{"formula": "La2MgY", "sg": "P4mm", "xc": "SCAN", "V/N [Å^3/atom]": 32.4}
{"formula": "Zr2CuB2", "sg": "Cmmm", "xc": "HSE06", "computed bandgap [eV]": 0.00}
{"formula": "MgHfPtZn", "sg": "F-43m", "xc": "TM", "V/N [Å^3/atom]": 16.6}
{"formula": "F7KY2", "sg": "Cmmm", "xc": "MS-PBEl", "computed bandgap [eV]": 7.32}
{"formula": "AsMoP", "sg": "C2/m", "xc": "revTPSS", "remark": "doubtful: it includes the strain energy of another functional's geometry", "enthalpy of formation [eV/atom]": -0.38}
{"formula": "AlGaInN3", "sg": "Pmm2", "xc": "PET-OMat-S (machine-learned potential)", "Voigt–Reuss–Hill shear modulus [GPa]": 88.48, "Hill Young's modulus E_H [GPa]": 222.9, "ν_H": 0.260, "Vickers hardness (empirical model) [GPa]": 13.36, "polycrystalline longitudinal sound velocity [km s⁻¹]": 7.012, "v_t (polycrystal) [km s⁻¹]": 3.995}
{"formula": "CuAu-I-type MnPd", "case": "[110] axis strained uniaxially by -1.5%", "xc": "LDA", "computed bandgap [eV]": 0.00}
{"formula": "As4HgSSb4", "sg": "R3m", "xc": "WC", "computed bandgap [eV]": 0.00}
{"formula": "BBr2MgO3RbZn", "sg": "R3", "xc": "SevenNet-l3i5 (machine-learned potential)", "enthalpy of formation [eV/atom]": -2.05}
{"formula": "LuO8V2Y", "sg": "I-4m2", "xc": "HSE06", "enthalpy of formation [eV/atom]": -3.14}
{"formula": "AuMgTa2", "sg": "P4/mmm", "xc": "rVV10", "enthalpy of formation [eV/atom]": 0.19}
{"formula": "Cd5Mg2STe6", "sg": "R3m", "case": "-1.2% (0001) biaxial strain", "xc": "HSE06", "lowest optical phonon frequency at Γ (imaginary shown as negative) [cm^-1]": 17.39}